First-principles data

the reaction Ru(tmm)* + O* → Ru* + CH2C(CH2)CH2O* on Ru(0001), tmm: trimethylenemethane
functional: RPBE//rev-vdW-DF2
remark: the saddle is only one stage's, and another may be higher; a much lower path may exist; DFT didn't follow the whole path
activation barrier from the separately adsorbed reactants: 1.88 eV